vacant O site near the boundary between HfO2 and GaN(0001), a-HfO2/GaN(0001) Ga-face, interface 1, 3.3 Å into the a-HfO2, site bonded to 4 Hf; HSE06 hybrid DFT (remark: one site in one model; a metastable level; not converged with the cell's size; this method missed its lab check; includes rebonding); vertical level above valence band of GaN (charge +1 to 0) 3.92 eV; relaxation energy after the vertical transition (charge +1 to 0) 1.03 eV; vertical level above valence band of GaN (charge 0 to +1) 1.72 eV; relaxation energy after the vertical transition (charge 0 to +1) 1.17 eV; mass-weighted displacement ΔQ between the charge states (+1/0) 6.0 amu^½ Å
a Ga vacancy near the interface of Al2SiO5 on GaN(0001), 1.5 Å into the GaN from interface 2, the N face, (000-1), of GaN against Al2SiO5, at a site bonded to 4 N; HSE06 hybrid DFT (remark: one site in one model; a metastable level; this method missed its lab check; includes rebonding); vertical level above valence band of GaN (charge 0 to -1) 2.52 eV; relaxation energy after the vertical transition (charge 0 to -1) 1.08 eV; vertical level above valence band of GaN (charge -1 to 0) 0.67 eV; relaxation energy after the vertical transition (charge -1 to 0) 0.78 eV; mass-weighted displacement ΔQ between the charge states (0/-1) 3.0 amu^½ Å
a Ga vacancy near the interface of pseudomorphic Al0.5Ga0.5N on GaN(0001), 3.6 Å into the GaN from interface 1, the Ga face, (0001), of GaN against Al0.5Ga0.5N, at a site bonded to 4 N; HSE06 hybrid DFT (remark: one site in one model; a metastable level; a broken-symmetry spin state; this method missed its lab check); vertical level above valence band of GaN (charge +1 to 0) 1.07 eV; relaxation energy after the vertical transition (charge +1 to 0) 0.37 eV; vertical level above valence band of GaN (charge 0 to +1) 0.22 eV; relaxation energy after the vertical transition (charge 0 to +1) 0.48 eV; mass-weighted displacement ΔQ between the charge states (+1/0) 1.8 amu^½ Å
a Ga vacancy near the interface of SiO2 on the polar faces of GaN, 1.2 Å into the GaN from interface 2, the N face, (000-1), of GaN against SiO2, at a site bonded to 4 N; HSE06 hybrid DFT (remark: one site in one model; includes a wider rearrangement of the stack; not converged with the cell's size; this method missed its lab check; includes rebonding); vertical level above valence band of GaN (charge +3 to +2) 2.15 eV; relaxation energy after the vertical transition (charge +3 to +2) 1.07 eV; mass-weighted displacement ΔQ between the charge states (+3/+2) 10.4 amu^½ Å